(101)-oriented α-cristobalite SiO₂ with a single-silanol surface concentration of 4.9 × 10¹⁴ cm⁻², surface O atom (bonded to H and Si, and to Hf of the adsorbate; 0.1 Å above the adsorbate-free surface's top heavy atom) beside the adsorbed product of the step Ge-O-H* + Hf(NMe2)4 → Ge-O-Hf(NMe2)3* + HNMe2 (earlier: GeCl4 binds at O-H and loses Cl as HCl, then H2O replaces the grafted group's Cl with OH, releasing HCl (three times)), surface coverage 0.61 nm⁻² by r2SCAN+rVV10 (remark: the product may have lower forms) → O–H bond length 0.97 Å, O–Si bond length 1.65 Å, bond length between surface O and adsorbate Hf 2.38 Å
amorphous Al2O3 with 7.2 OH per nm², surface O atom (bonded to H and 2 Al; donating an H bond to O; 2.5 Å below the adsorbate-free surface's top heavy atom) beside intact adsorbed GeCl4, coverage 0.90 per nm² by r2SCAN+rVV10 (remark: one small patch, and a learned potential made the glass; the surface is metastable, as it has a lower form; a bond of the surface opens) → O–H bond length 1.03 Å, d_min(O–Al) 1.78 Å, longest O–Al bond length 1.79 Å, H···O distance of the donated hydrogen bond 1.54 Å
amorphous InGaZnO4 with 6.9 OH per nm², surface O atom (bonded to H and In; accepting an H bond from O; 0.1 Å above the adsorbate-free surface's top heavy atom) beside intact adsorbed pyridine, coverage 0.86 per nm² by r2SCAN+rVV10 (remark: one small patch, and a learned potential made the glass; the surface is metastable, as it has a lower form; a bond of the surface opens) → O–H bond length 0.96 Å, O–In bond length 2.07 Å, H-to-acceptor distance in the hydrogen bond received from oxygen 1.91 Å
hydroxylated monoclinic HfO₂ (-111) facet with 2.3 terminal OH and 2.3 μ-OH groups per nm², surface O atom (bonded to H and 2 Hf, and to Si of the adsorbate; 0.2 Å below the adsorbate-free surface's top heavy atom) beside intact adsorbed trisilylamine, surface coverage 0.76 nm⁻² by r2SCAN+rVV10 → O–H bond length 0.96 Å, d_min(O–Hf) 2.26 Å, longest O–Hf bond length 2.54 Å, bond length between surface O and adsorbate Si 1.90 Å